Simulation summary

compound, symmetry, case, functional, result
beta-molybdenum disilicide, P6222, "rhenium dopant on a silicon site (Re_Si), 1/18 substitution", r2SCAN, a-axis lattice constant 4.630 angstrom; cell parameter along the c axis 6.553 angstrom; mean distance between the dopant and its 10 nearest neighbours 2.633 angstrom; ΔV/V (per-atom volumes) 1.665 %
monoclinic strontium orthosilicate, -, "ruthenium dopant on a silicon site (Ru_Si), 1/4 substitution", r2SCAN, a-axis lattice constant 5.718 angstrom; lattice constant b 7.090 angstrom; cell parameter along the c axis 11.20 angstrom; mean distance between the dopant and its 4 nearest neighbours 1.887 angstrom; ΔV/V (per-atom volumes) 2.298 %